First-principles data

Al₃PAs₂ (I-4m2, #119), (1 0 0) surface, 3.9 Å thick / PBEsol (remark: doubtful: it includes the strain energy of another functional's geometry) / surface energy: 0.72 J/m²
VTaC2 (R-3m), neutral Ta vacancy, 28-atom cell / r2SCAN+rVV10 / density of states within about 0.4 eV of the Fermi level: 0.358 states/eV per atom